When Zn_i diffusion in W (Pm-3n, cubic) is calculated with optB86b-vdW on r2SCAN geometries (remark: the same calculation in r2SCAN missed its lab check), the height of the highest saddle point above the substitutional configuration of the diffusing atom is 5.86 eV.